When ScPt₅Ga₂ (space group I4/mmm) is calculated with PET-OMAD-S (machine-learned potential), the shear modulus (VRH average) is 66.47 GPa, the Hill-averaged Young's modulus is 179.0 GPa, the elastic stiffness constant C11 is 262.7 GPa, the elastic stiffness constant C12 is 150.2 GPa, the elastic stiffness constant C13 is 169.1 GPa and the elastic stiffness constant C33 is 241.9 GPa.

We ran PET-OMat-S (machine-learned potential) on Ag₂Al₅ (space group C2/m) and found that its shear modulus (VRH average) is 27.27 GPa, its Hill-averaged Young's modulus is 73.41 GPa, its Poisson's ratio (Hill) is 0.346, its longitudinal sound velocity v_l (polycrystalline) is 4.827 km s⁻¹, its polycrystalline transverse sound velocity is 2.342 km s⁻¹ and its Debye temperature from elastic constants is 306.4 K.

When ZrTiNi₂Si₂ (space group R3m) (in the ZrTiPt₂Si₂ lattice) is calculated with DFT-PBEsol, the shear modulus (VRH average) is 61.03 GPa, the Hill-averaged Young's modulus is 143.7 GPa, the elastic stiffness constant C11 is 159.5 GPa, the elastic stiffness constant C12 is 31.03 GPa and the elastic stiffness constant C13 is 33.36 GPa.

When Ru₂Co₃Ni (space group Pm) is calculated with PET-OMat-S (machine-learned potential), the shear modulus (VRH average) is 102.6 GPa, the Hill-averaged Young's modulus is 261.1 GPa, the Poisson's ratio (Hill) is 0.272, the longitudinal sound velocity v_l (polycrystalline) is 5.665 km s⁻¹, the polycrystalline transverse sound velocity is 3.171 km s⁻¹ and the Debye temperature from elastic constants is 460.7 K.

When In₄AlP₃Bi₂ (space group I4̄m2) is calculated with DFT-r2SCAN, the shear modulus (VRH average) is 26.54 GPa, the Hill-averaged Young's modulus is 68.37 GPa, the elastic stiffness constant C11 is 94.62 GPa, the elastic stiffness constant C12 is 26.93 GPa, the elastic stiffness constant C13 is 41.38 GPa and the elastic stiffness constant C33 is 75.29 GPa.

When CoIrAl₂Cu₂ (space group C2/m) is calculated with MACE-MPA-0 (machine-learned potential), the shear modulus (VRH average) is 62.32 GPa, the Hill-averaged Young's modulus is 165.3 GPa, the Poisson's ratio (Hill) is 0.326, the longitudinal sound velocity v_l (polycrystalline) is 5.086 km s⁻¹, the polycrystalline transverse sound velocity is 2.582 km s⁻¹ and the Debye temperature from elastic constants is 368.4 K.

When SnGe9 (space group I-4m2) is calculated with MACE-MPA-0 (machine-learned potential), the shear modulus (VRH average) is 34.11 GPa, the Hill-averaged Young's modulus is 87.49 GPa, the elastic stiffness constant C11 is 119.6 GPa, the elastic stiffness constant C12 is 31.53 GPa, the elastic stiffness constant C13 is 50.99 GPa and the elastic stiffness constant C33 is 96.88 GPa.

When SrCoCuGa₂ (space group P4/mmm) is calculated with MACE-MPA-0 (machine-learned potential), the shear modulus (VRH average) is 32.40 GPa, the Hill-averaged Young's modulus is 83.12 GPa, the elastic stiffness constant C11 is 186.9 GPa, the elastic stiffness constant C12 is 5.08 GPa, the elastic stiffness constant C13 is 13.51 GPa and the elastic stiffness constant C33 is 139.2 GPa.

When HfTiNi (space group Pnma) is calculated with DFT-HSE06, the shear modulus (VRH average) is 51.15 GPa, the Hill-averaged Young's modulus is 137.4 GPa, the Poisson's ratio (Hill) is 0.344, the longitudinal sound velocity v_l (polycrystalline) is 4.743 km s⁻¹, the polycrystalline transverse sound velocity is 2.316 km s⁻¹ and the Debye temperature from elastic constants is 304.0 K.

When NaHS (sodium sulfhydrate) (space group P2₁/m) (in the NaHSe lattice) is calculated with SevenNet-0+D3(BJ) (machine-learned potential), the shear modulus (VRH average) is 5.34 GPa, the Hill-averaged Young's modulus is 13.84 GPa, the Poisson's ratio (Hill) is 0.297, the longitudinal sound velocity v_l (polycrystalline) is 3.276 km s⁻¹, the polycrystalline transverse sound velocity is 1.761 km s⁻¹ and the Debye temperature from elastic constants is 223.2 K.

When Mo₄GaPbC₂ (space group P6̄m2) is calculated with PET-MAD-S 1.6 (machine-learned potential), the shear modulus (VRH average) is 59.63 GPa, the Hill-averaged Young's modulus is 161.4 GPa, the elastic stiffness constant C11 is 302.6 GPa, the elastic stiffness constant C12 is 155.4 GPa, the elastic stiffness constant C13 is 128.1 GPa and the elastic stiffness constant C33 is 238.8 GPa.

When BaLiBi (space group P6₃/mmc) is calculated with DFT-PBEsol, the shear modulus (VRH average) is 22.98 GPa, the Hill-averaged Young's modulus is 54.84 GPa, the elastic stiffness constant C11 is 66.61 GPa, the elastic stiffness constant C12 is 12.08 GPa and the elastic stiffness constant C13 is 19.16 GPa.

When MnNi₈Pt₂Pd (space group Amm2) is calculated with MACE-MPA-0 (machine-learned potential), the shear modulus (VRH average) is 92.41 GPa, the Hill-averaged Young's modulus is 239.7 GPa, the Poisson's ratio (Hill) is 0.297, the longitudinal sound velocity v_l (polycrystalline) is 5.292 km s⁻¹, the polycrystalline transverse sound velocity is 2.846 km s⁻¹ and the Debye temperature from elastic constants is 408.9 K.

We ran MACE-MPA-0 (machine-learned potential) on Cr3FeCo4 (space group I4/mmm) and found that its shear modulus (VRH average) is 107.5 GPa, its Hill-averaged Young's modulus is 273.9 GPa, its Poisson's ratio (Hill) is 0.274, its longitudinal sound velocity v_l (polycrystalline) is 6.357 km s⁻¹, its polycrystalline transverse sound velocity is 3.547 km s⁻¹ and its Debye temperature from elastic constants is 530.8 K.

We ran PET-OMat-S (machine-learned potential) on LaYMn₄Si₄ (space group Cmmm) and found that its shear modulus (VRH average) is 68.12 GPa, its Hill-averaged Young's modulus is 171.5 GPa, its Poisson's ratio (Hill) is 0.259, its longitudinal sound velocity v_l (polycrystalline) is 6.066 km s⁻¹, its polycrystalline transverse sound velocity is 3.461 km s⁻¹ and its Debye temperature from elastic constants is 451.2 K.

When Sr₂Mg₂ZnCu₃Si₄ (space group Cm) is calculated with PET-OMat-S (machine-learned potential), the shear modulus (VRH average) is 38.60 GPa, the Hill-averaged Young's modulus is 96.68 GPa, the Poisson's ratio (Hill) is 0.253, the longitudinal sound velocity v_l (polycrystalline) is 5.182 km s⁻¹, the polycrystalline transverse sound velocity is 2.982 km s⁻¹ and the Debye temperature from elastic constants is 370.2 K.

When CaB₂Se₄ (space group Cccm) is calculated with DFT-PBEsol, the shear modulus (VRH average) is 28.09 GPa, the Hill-averaged Young's modulus is 69.59 GPa, the Poisson's ratio (Hill) is 0.239, the longitudinal sound velocity v_l (polycrystalline) is 4.314 km s⁻¹ and the polycrystalline transverse sound velocity is 2.527 km s⁻¹.

When RbGdSeS (space group P2/m) is calculated with SevenNet-l3i5+D3(BJ) (machine-learned potential), the shear modulus (VRH average) is 23.09 GPa, the Hill-averaged Young's modulus is 58.10 GPa, the Poisson's ratio (Hill) is 0.258, the longitudinal sound velocity v_l (polycrystalline) is 3.737 km s⁻¹, the polycrystalline transverse sound velocity is 2.133 km s⁻¹ and the Debye temperature from elastic constants is 229.9 K.

When W₅Mo₇ (space group P2/m) is calculated with PET-OMat-S (machine-learned potential), the shear modulus (VRH average) is 126.9 GPa, the Hill-averaged Young's modulus is 328.6 GPa, the Poisson's ratio (Hill) is 0.295, the longitudinal sound velocity v_l (polycrystalline) is 5.624 km s⁻¹, the polycrystalline transverse sound velocity is 3.032 km s⁻¹ and the Debye temperature from elastic constants is 400.3 K.

When Ba₂CdZnO₂S₂ (space group P3m1) is calculated with r2SCAN+rVV10, the shear modulus (VRH average) is 24.06 GPa, the Hill-averaged Young's modulus is 63.89 GPa, the elastic stiffness constant C11 is 96.35 GPa, the elastic stiffness constant C12 is 54.06 GPa and the elastic stiffness constant C13 is 44.87 GPa.

When Cs₃FeO₄ (space group I4/mmm) is calculated with MACE-MPA-0 (machine-learned potential), the shear modulus (VRH average) is 8.88 GPa, the Hill-averaged Young's modulus is 23.90 GPa, the elastic stiffness constant C11 is 43.12 GPa, the elastic stiffness constant C12 is 20.66 GPa, the elastic stiffness constant C13 is 18.19 GPa and the elastic stiffness constant C33 is 33.87 GPa.

When Fe₂PtPdNi₄ (space group P4/mmm) is calculated with DFT (LDA), the shear modulus (VRH average) is 109.0 GPa, the Hill-averaged Young's modulus is 284.6 GPa, the elastic stiffness constant C11 is 341.6 GPa, the elastic stiffness constant C12 is 189.2 GPa, the elastic stiffness constant C13 is 198.4 GPa and the elastic stiffness constant C33 is 333.8 GPa.

When In₄GaSb₅ (space group R3̄m) is calculated with MACE-MPA-0 (machine-learned potential), the shear modulus (VRH average) is 18.06 GPa, the Hill-averaged Young's modulus is 47.96 GPa, the elastic stiffness constant C11 is 70.21 GPa, the elastic stiffness constant C12 is 28.98 GPa, the elastic stiffness constant C13 is 40.26 GPa and the elastic stiffness constant C33 is 58.64 GPa.

We ran PET-OMat-S (machine-learned potential) on NbV4Pd5 (space group P4/mmm) and found that its shear modulus (VRH average) is 89.43 GPa, its Hill-averaged Young's modulus is 231.1 GPa, its elastic stiffness constant C11 is 375.7 GPa, its elastic stiffness constant C12 is 74.93 GPa, its elastic stiffness constant C13 is 110.7 GPa and its elastic stiffness constant C33 is 324.1 GPa.

We ran PET-OMat-S (machine-learned potential) on Nb₂Ni (space group Fmmm) and found that its shear modulus (VRH average) is 52.16 GPa, its Hill-averaged Young's modulus is 142.4 GPa, its Poisson's ratio (Hill) is 0.365, its longitudinal sound velocity v_l (polycrystalline) is 5.348 km s⁻¹, its polycrystalline transverse sound velocity is 2.462 km s⁻¹ and its Debye temperature from elastic constants is 329.6 K.

When AgMnAuAsTe₄ (space group I4̄) is calculated with PET-OMat-S (machine-learned potential), the shear modulus (VRH average) is 7.01 GPa, the Hill-averaged Young's modulus is 19.88 GPa, the elastic stiffness constant C11 is 50.16 GPa, the elastic stiffness constant C12 is 35.80 GPa, the elastic stiffness constant C13 is 35.79 GPa and the elastic stiffness constant C33 is 49.01 GPa.

When simple cubic elemental bismuth (space group Pm3̄m) is calculated with PET-OMAD-S (machine-learned potential), the shear modulus (VRH average) is 20.62 GPa, the Hill-averaged Young's modulus is 53.88 GPa, the elastic stiffness constant C11 is 124.5 GPa, the elastic stiffness constant C12 is 7.36 GPa, the elastic stiffness constant C44 is 8.40 GPa and the Poisson's ratio (Hill) is 0.306. When Bi (R-3m) is measured, the shear modulus is 12 GPa, the Young's modulus is 32 GPa (in tension) and the Poisson's ratio is 0.33 (isotropic).

When CoRh3Sb4P4 (space group P1) is calculated with MACE-MPA-0 (machine-learned potential), the shear modulus (VRH average) is 59.85 GPa, the Hill-averaged Young's modulus is 154.3 GPa, the Poisson's ratio (Hill) is 0.289, the longitudinal sound velocity v_l (polycrystalline) is 5.220 km s⁻¹, the polycrystalline transverse sound velocity is 2.841 km s⁻¹ and the Debye temperature from elastic constants is 358.3 K.

When HgCdSSe (space group Cm) is calculated with Stillinger-Weber (force field), the shear modulus (VRH average) is 28.21 GPa, the Hill-averaged Young's modulus is 72.79 GPa, the Poisson's ratio (Hill) is 0.290, the longitudinal sound velocity v_l (polycrystalline) is 3.784 km s⁻¹, the polycrystalline transverse sound velocity is 2.058 km s⁻¹ and the Debye temperature from elastic constants is 229.4 K.

When MnNi₂P (space group P4/mmm) is calculated with PET-OMat-S (machine-learned potential), the shear modulus (VRH average) is 66.41 GPa, the Hill-averaged Young's modulus is 175.1 GPa, the elastic stiffness constant C11 is 207.8 GPa, the elastic stiffness constant C12 is 111.6 GPa, the elastic stiffness constant C13 is 136.5 GPa and the elastic stiffness constant C33 is 299.8 GPa.

We ran SevenNet-l3i5 (machine-learned potential) on In3BN2As2 (space group Cm) and found that its shear modulus (VRH average) is 11.95 GPa, its Hill-averaged Young's modulus is 34.18 GPa, its Poisson's ratio (Hill) is 0.429, its longitudinal sound velocity v_l (polycrystalline) is 3.972 km s⁻¹, its polycrystalline transverse sound velocity is 1.396 km s⁻¹ and its Debye temperature from elastic constants is 180.1 K.

When ScRhSnAl₄ (space group P4/mmm) is calculated with PET-OMat-S (machine-learned potential), the shear modulus (VRH average) is 44.29 GPa, the Hill-averaged Young's modulus is 114.7 GPa, the elastic stiffness constant C11 is 174.4 GPa, the elastic stiffness constant C12 is 45.78 GPa, the elastic stiffness constant C13 is 57.81 GPa and the elastic stiffness constant C33 is 169.6 GPa.